Computed values

missing O atom near the interface of SiO2 with 4H-SiC(11-20), 2.0 Å deep in the a-SiO2 layer measured from interface 1, bonded to 2 Si by TASK (remark: one site in one model; the same calculation in HSE06 missed its lab check) → defect effective U parameter centered on charge state +1 -0.47 eV
interstitial O in amorphous InGaZnO4 (cooling rate of 3 × 10¹² K/s), at a site where it rests at charge 0 as a peroxide ion, with O bonded to Zn at 2.08 Å, Ga at 2.20 Å, Zn at 2.21 Å, and O bonded to Ga at 1.93 Å, In at 2.20 Å by HSE06 (relaxed in HSE06) (remark: a learned potential made the glass; not checked against measurements, and a related check on crystals missed; one site in one model) → defect correlation energy U_eff 0.05 eV